Simulation summary

compound & symmetry & theory & volumetric mass density [g/cm³] & energy relative to the most stable decomposition products [meV atom⁻¹] & cohesive energy (E_coh) [eV per atom] & observed \\
\hline
orthorhombic osmium silicide (OsSi2) & Cmce, no. 64 & r2SCAN meta-GGA & 9.66 & -105 & 6.30 & density = 9.66 g/cm³ (orthorhombic, X-ray density, X-ray diffraction) \\